At the r2SCAN level, Ba₃La₂Ce₃O₁₂ in P6̄2m shows a V/N of 17.3 Å3/atom.